{"compound": "Fe diffusion along the Σ5 (310)[001] symmetric tilt grain boundary in fcc Cu", "method": "PBEsol", "remark": "the same calculation in r2SCAN missed its lab check", "segregation energy from its most stable site in bulk Cu (negative if bound) [eV]": -0.11}